crystal  space group  system  method  result
LaCuOSe  P4/nmm  (100) surface, 8.0 Å film  DFT (r2SCAN)  EA 1.88 eV
SnSrO<sub>2</sub>(010) surface  P2<sub>1</sub>/m  8.9 Å film  PET-OMAD-S (machine-learned potential)  E<sub>surf</sub> 0.49 J m⁻²